DFT results

crystal  space group  method  electronic density of states near the Fermi level (within about 0.4 eV) [states/eV per atom]
Al2CuPd  No. 225  GGA-PBEsol  0.202